With r2SCAN+rVV10, we obtain for K₃NaSe₂ (space group Ibam, No. 72) a hole mass (along c) of 5.3 m_e and a hole mass (along a) of 7.2 m_e. With r2SCAN+rVV10, we obtain for RbCu₂Br₂Cl (space group Cmcm, No. 63) a hole mass (along c) of 6.9 m_e, a hole mass (along b) of 22 m_e and a hole mass (along a) of 24 m_e.